DFT results

Q: What does rev-vdW-DF2 give for the reaction Rh(C2H4)2* → Rh(C2H4)* + C2H4* on the Al/Rh termination of RhAl(110) precovered by Al(CH3) at 4.0 per nm² (1.01 nm² surface supercell)?
A: The dTS(Rh-C), breaking bond is 3.18 Å, the magnitude of the imaginary frequency at the transition state in the rigid-slab approximation is 47 cm-1, the Q_ads^TS (Bader, net) is -1.29 e and the change in forward activation energy on including zero-point energy is -0.06 eV.

Q: What does rev-vdW-DF2 give for the decomposition of adsorbed Rh(CH2CHCH2)3 to adsorbed Rh(CH2CHCH2)2 and CH2CHCH2 over the rhodium (111) surface with 1.9 preadsorbed CH2CHCH2 per square nanometer (1.57 nm² surface supercell) (remark: the barrier may be far too high, as the path may not begin at the reactant's lowest pose; DFT didn't follow the whole path)?
A: The dTS(Rh-C), breaking bond is 2.45 Å, the magnitude of the imaginary frequency at the transition state in the rigid-slab approximation is 5 cm-1, the Q_ads^TS (Bader, net) is 0.09 e and the change in forward activation energy on including zero-point energy is 0.07 eV.

Q: What does rev-vdW-DF2 give for the reaction RhCl(CO)* → RhCl* + CO* on Si-terminated MnP-type RhSi(011) (axes b < a < c) precovered with 3.8 Cl per nm² (1.58 nm² cell) (remark: the barrier may be too high, as the path starts above the reactants' lowest state; the saddle has no imaginary mode on a rigid slab)?
A: The dTS(Rh-C), breaking bond is 3.26 Å, the Q_ads^TS (Bader, net) is -0.75 e and the change in forward activation energy on including zero-point energy is -0.02 eV.